compound; space group; case; theory; result
CaGaInPd₂ (100); P4/nmm, tetragonal; 8.7 Å thick layer; HSEsol; calculated bandgap energy 0.00 eV
Al₉CoMo₂; P1, triclinic; neutral aluminum vacancy (site 5 of 5), 36-atom supercell; HSE06; mean density of states in a window of roughly ±0.4 eV centred on EF 0.369 states/eV per atom